Calculated properties

We ran r2SCAN+rVV10 on the reaction H* + H* → H2(g) (recombinative desorption) at two top atoms that face each other across a trough (Si-H and Si-H) on H-covered Si(110) (1.25 nm² cell) and found that its d(H–H) at the TS (bond formed) is 0.77 angstrom, its transition-state interatomic distance of the Si–H bond broken in the reaction, smaller of two values is 2.50 angstrom, its transition-state interatomic distance of the Si–H bond broken in the reaction, larger of two values is 2.50 angstrom and its lower bound on the magnitude of the imaginary frequency at the transition state is 264 cm⁻¹.
We ran r2SCAN+rVV10 on the reaction O-H* + BH3 → O-BH2* + H2 (first ligand exchange) on hydroxylated monoclinic HfO2(-111), with 2.3 terminal OH and 2.3 bridging OH per nm² (1.31 nm² cell) (remark: other bonds change too) and found that its H–H separation in the transition state (bond formed in the reaction) is 0.79 angstrom, its saddle-point distance R(B···O) of the bond formed in the reaction is 1.35 angstrom, its TS bond length of the scissile O-H bond is 1.74 angstrom, its TS bond length of the scissile B-H bond is 1.67 angstrom and its transition-state ν_imag (lower bound) is 247 cm⁻¹.